G0W0@ωB97X-D3(BJ)//ωB97X-D3(BJ) gives gaseous Si(NH2)(OMe)3 (name: aminotrimethoxysilane) (remark: not checked against measurements) a negative of the energy of occupied level 16 relative to vacuum, counted from the highest, degenerate levels grouped of 22.5 eV, a negative of the energy of occupied level 17 relative to vacuum, counted from the highest, degenerate levels grouped of 26.9 eV, a negative of the energy of occupied level 18 relative to vacuum, counted from the highest, degenerate levels grouped of 30.8 eV and a negative of the energy of occupied level 19 relative to vacuum, counted from the highest, degenerate levels grouped of 31.7 eV.